Computed values

compound	symmetry	theory	remark	heat of formation [eV/atom]
AgPd₃Ca₂	R3̄m, No. 166	r²SCAN	-	-0.62
Al₆GaSb₇	I4̄m2, No. 119	r²SCAN	-	-0.26
Sr3CaN2F2	R-3m	r²SCAN+D3(BJ)	doubtful: it includes the strain energy of another functional's geometry	-2.17
KYIn2I6	R3	PET-OMAD-S (machine-learned potential)	-	-1.15
CdAg₂SiSSe₃	Cm, No. 8	LDA	doubtful: it includes the strain energy of another functional's geometry	-0.32
SnPt₆Sb	Fm3̄m, No. 225	GGA-PBEsol	-	-0.26
NbSrNO₂	I4cm, No. 108	GGA-PBEsol	-	-2.36
Ti₄C₅	I4/m, No. 87	PET-OMat-S (machine-learned potential)	-	-0.04
Al₃Au₂PtTi₂Hf	Amm2, No. 38	r²SCAN	-	-0.75
CuSiAsTe	R3m, No. 160	PBEsol+D3	doubtful: it includes the strain energy of another functional's geometry	0.03
GeSn₉	R3m, No. 160	TPSS	doubtful: it includes the strain energy of another functional's geometry	0.02
InAlGa₄Ni₆	I4/mmm, No. 139	BLYP	doubtful: it includes the strain energy of another functional's geometry	-0.17
Hf₂SSe₃	C2/m, No. 12	rVV10	-	-1.38
BiCs₂Rb	Fm3̄m, No. 225	GGA-PBEsol	-	-0.32
Si₂C₃	C2/m, No. 12	r²SCAN	-	0.60
NaCdIrH6	F-43m	r²SCAN	-	-0.27